Compound  Symmetry  System  Functional  Remark  Interaction energy of the pair (negative for attraction) [eV]
triclinic InSn5O3F3Br3  P1  near configuration  OFR2  doubtful: it includes the strain energy of another functional's geometry  -0.469
monoclinic Hg7BiO8  Cm  near configuration  r2SCAN+D3(BJ)  doubtful  -0.739
Hg3Zn12S3As2Se10  Cm  close pair  PBEsol  doubtful  -0.172
monoclinic Ag2BC11F10  Cm  distant dopant pair  MACE-MPA-0+D3(BJ) (machine-learned potential)  -  0.060
triclinic In7HgP4As4  P1  near configuration  HSE06  doubtful: it includes the strain energy of another functional's geometry  -0.097
W9Mo2Si16  P1  close pair  PET-OMAD-S (machine-learned potential)  -  -0.886
In7PbO12  P1  close pair  HSE06  doubtful: it includes the strain energy of another functional's geometry  -0.896
Mg25Sn2Te27  Cm  close pair  MS0  doubtful: it includes the strain energy of another functional's geometry  -0.021
triclinic Ga7CuTe9  P1  near configuration  PBEsol  doubtful: the cells may differ in a second way, such as a distortion that only some of them made, so their differences needn't come from the stated change  -1.484
triclinic Pb6SnPTe6  P1  distant dopant pair  GFN1-xTB (tight binding)  doubtful  0.813
monoclinic Ag4Cu4Ti2SeS7  Cm  pair in the middle configuration  vdW-DF3-opt1  doubtful: it includes the strain energy of another functional's geometry  -0.026
triclinic Mg19Sn2In3  P1  pair in the middle configuration  TM  doubtful: it includes the strain energy of another functional's geometry  -0.016